We ran r2SCAN on CuO<sub>3</sub>Sr<sub>2</sub> in Immm, #71 and found that its density is 5.455 g/cm³, its mean distance to the nearest neighbour is 2.140 Å and its mean distance from Sr to its 7 nearest neighbours is 2.597 Å.

We ran HSE06 on Cd<sub>2</sub>S<sub>3</sub>SeZn<sub>2</sub> in Pmm2, #25 and found that its calculated band gap is 2.28 eV.

When the (101) surface of AuIn<sub>2</sub>Sc<sub>3</sub> in P4/mmm, #123 (12.7 Å thin film) is calculated with PET-MAD-S 1.6 (machine-learned potential), the surface energy is 1.38 J/m2.

We ran PBEsol on Ca<sub>K</sub> in H<sub>6</sub>K<sub>2</sub>NaRh in P-3m1, #164 (1-in-12 replacement) and found that its substitution energy is -0.09 eV.

We ran SevenNet-l3i5 (machine-learned potential) on the (10-11) surface of corundum-type V2O3 in R-3c (4.0 Å film) and found that its surface energy is 1.71 J/m2.

When BaAg2SnS2Se2 in C2 is calculated with PET-OMat-S+D3(BJ) (machine-learned potential), the lowest optical phonon at the zone centre (negative if imaginary) is 41.25 cm⁻¹.

When a neutral Ir vacancy (14-fold site) in Mg2Ta2Ir3 in R-3m (28-atom cell, from the pure elements) is calculated with PBEsol, the defect formation energy is 1.72 eV.

We ran r2SCAN+rVV10 on the (001) surface of Ge<sub>2</sub>La<sub>3</sub>Ni<sub>3</sub> in Cmcm, #63 (7.9 Å thin film) and found that its surface energy is 1.35 J/m2.

We ran r2SCAN on the (010) surface of AsCoMg in Pnma, #62 (5.9 Å thin film) and found that its surface energy is 1.26 J/m2.

When AgAlGaNaO<sub>4</sub> in I-4, #82 is calculated with PBEsol, the density is 4.718 g/cm³, the mean distance to the nearest neighbour is 1.922 Å, the lattice constant a is 4.991 Å, the lattice constant c is 8.238 Å, the mean distance from Ag to its 4 nearest neighbours is 2.346 Å and the mean distance from Na to its 4 nearest neighbours is 2.319 Å.

We ran r2SCAN+rVV10 on CsFeH<sub>4</sub>Rb in I-4m2, #119 (remark: doubtful: it includes the strain energy of another functional's geometry) and found that its energy of mixing from Cs2FeH4 and Rb2FeH4 in the I4/mmm structure is 12.30 meV/atom.

We ran r2SCAN on V<sub>Pt</sub><sup>0</sup> in FeGaPt<sub>2</sub> in I4/mmm, #139 (vs. pure elements, 32 atoms/cell) and found that its defect formation energy is 1.47 eV.

When BPd<sub>3</sub> in P6<sub>3</sub>22, #182 is calculated with LDA, the calculated band gap is 0.00 eV. In the lab, BPd3 (Pnma) shows a band gap of 0 eV (metallic, no gap).

We ran SOGGA on Ba<sub>3</sub>Ga<sub>2</sub>Si<sub>4</sub> in C2/m, #12 and found that its calculated band gap is 0.00 eV.

When Ga<sub>Zn</sub> in HfO<sub>4</sub>Zn<sub>2</sub> in C2/m, #12 (1-in-10 replacement) is calculated with r2SCAN+D3(BJ)-ATM, the substitution energy is 1.22 eV.

We ran PBEsol on Pd<sub>Au</sub> (7-fold site) in Au<sub>3</sub>Sb<sub>2</sub>Sn<sub>2</sub> in C2/m, #12 (1-in-12 replacement) and found that its substitution energy is -0.65 eV.

We ran PBEsol on IrPd<sub>3</sub>Sc<sub>2</sub>Si<sub>4</sub> in C222, #21 and found that its density of states within about 0.4 eV of the Fermi level is 0.428 states/eV per atom.

When Ba2MgAu3Zn4 in P-4m2 is calculated with optB88-vdW, the density of states within about 0.4 eV of the Fermi level is 0.494 states/eV per atom.

We ran PBEsol on Cu<sub>Hf</sub> in cubic Hf<sub>3</sub>N<sub>4</sub> in I-43d, #220 (1-in-12 replacement) and found that its substitution energy is 7.66 eV.

When W substituting for In in zinc-blende InSb in F-43m (1 in 16) is calculated with PBEsol (remark: doubtful: the moment doesn't fit the electron count, so bands are partly filled on this k-mesh), the calculated gap between filled and empty levels is 0.000 eV.

We ran EAM (force field) on NiAgCu5 in R3m and found that its lowest optical phonon at the zone centre (negative if imaginary) is 35.64 cm⁻¹.

We ran PBEsol on Ba<sub>i</sub><sup>0</sup> in Ba<sub>2</sub>Ge<sub>4</sub>IrPt<sub>3</sub> in P-4m2, #115 (30 atoms/cell) and found that its density of states within about 0.4 eV of the Fermi level is 0.450 states/eV per atom.

When Hg<sub>Ga</sub> (10-fold site) in Ga<sub>4</sub>PdSc in P2<sub>1</sub>/m, #11 (1-in-16 replacement) is calculated with PET-OMAD-S (machine-learned potential), the substitution energy is 0.37 eV.

We ran PET-OMat-S (machine-learned potential) on Ca<sub>3</sub>In<sub>2</sub>Mg<sub>3</sub> in P-62m, #189 and found that its energy of formation is -0.22 eV/atom.